We ran r2SCAN on cubic perovskite cesium tin iodide and found that its density is 4.36 g/cm3, its energy above the lowest-energy combination of other phases is 14 meV/atom and its E_coh is 2.60 eV/atom.
When KBeSb [P63/mmc] (temperature: 300, grain: 50) is calculated with Boltzmann equation in PET-MAD, on a structure that the potential relaxed and DFT didn't, the MLIP-BTE ⟨κ_lat⟩ at 300 K is 8.31 W/mK, the highest principal lattice thermal conductivity at 300 K from the Peierls–Boltzmann equation with a machine-learned force field is 11.45 W/mK, the min. principal κL (300 K, BTE, MLIP) is 2.01 W/mK, the max/min LTC anisotropy at 300 K (MLIP-BTE) is 5.70, the directionally averaged lattice thermal conductivity κL of the isotopically pure crystal at 300 K from the phonon BTE with an ML potential is 8.44 W/mK and the mean frequency-normalised phonon linewidth at 300 K from MLIP-based Boltzmann transport is 0.9 %.
When Ge2P2Se6 [Pc] (gap: HSE06, wavelength: 589, thickness: 500) is calculated with r2SCAN+rVV10 with independent particles and HSE06's gap, at 589 nm, the refractive index n at 589 nm (below the direct band gap) is 3.31 and the double refraction at 589 nm (if that is longer than the direct-gap wavelength) is 0.240.
We ran PBEsol on Ca2YOF5 [Imm2] and found that its dω/dP of the highest-frequency Γ-point mode is 5.28 cm⁻¹ per GPa, its mode Grüneisen parameter γi for the highest zone-centre optical mode is 1.10, its dω/dP of the highest Raman-active mode is 5.28 cm⁻¹ per GPa, its lowest mode Grüneisen parameter among Γ-point phonons above 50 cm⁻¹ is 1.10, its bulk modulus K under hydrostatic loading is 101 GPa and its ω_max(Γ) without LO-TO splitting is 486 cm-1.
When Os3SiTe3 [P63/m] (element: Te) is calculated with a learned potential, harmonic, on a structure that the potential relaxed and DFT didn't, the MLIP-predicted lowest ω_opt(Γ) (< 0 if imaginary) is 31 cm-1, the MLIP highest zone-center phonon frequency without the non-analytical correction is 429 cm-1, the MLIP-predicted frequency of the softest cell-doubling mode (negative for an unstable mode) is -15 cm-1, the most negative phonon frequency (MLIP, 0 if no imaginary modes) is -15 cm-1 and the highest phonon wavenumber calculated with a machine-learning force field is 429 cm-1.
We ran r2SCAN on ScAlCO [R-3m] (gap: HSE06, wavelength: 589, thickness: 500) and found that its calculated Kane energy parameter of the lowest vertical band-to-band transition is 0.07 eV.
We ran r2SCAN, from the optical spectrum on Nb5Sb4 [I4/m] and found that its plasma frequency of the conduction electrons is 2.79 eV.
When LiYPd2As2 [P-3m1] is calculated with r2SCAN, the magnetization M is 0.00 μB per atom.
We ran r2SCAN on Be(CN)2 [P-43m] and found that its electronic contribution to the dielectric constant is 2.36, its lowest zone-centre optical mode frequency is 103 cm-1, its highest Γ-point phonon frequency including LO–TO splitting is 2310 cm-1 and its average frequency of the IR-active modes is 585 cm-1.
When CuGaAl [P4mm] is calculated with r2SCAN, for the best-conducting or the mean polarisation (remark: above a zero of ε1 at 1.61 eV that is too damped to count), the lowest plasmon energy ħω_p (highest-conductivity or averaged polarization) is 15.08 eV.
When K4AuBO3 [P-6m2] is calculated with r2SCAN+rVV10, the magnetization M is 0.00 μB per atom.
We ran r2SCAN on LiYPd2Bi2 [P63/mmc] and found that its formation energy from the elements is -0.64 eV/atom.